Simulation summary

Formula & Symmetry & System & Functional & Remark & Surface formation energy [J m⁻²] \\
\hline
LaY5Bi6 & C2/m & (010) surface, 6.7 Å film & DFT-HSE06 & doubtful: it includes the strain energy of another functional's geometry & 1.10 \\
ordered Cd$_{0.8}$Zn$_{0.2}$S(100) & Imm2 & 8.1 Å thick layer & SG4 & doubtful: it includes the strain energy of another functional's geometry & 0.37 \\
AgCl$_{3}$Na$_{2}$(010) & Immm & 11.1 Å thick layer & DFT-HSE06 & - & 0.14 \\
PbTe$_{3}$(100) & P4/nmm & 11.2 Å thick layer & PET-OMAD-S (machine-learned potential) & - & 0.37 \\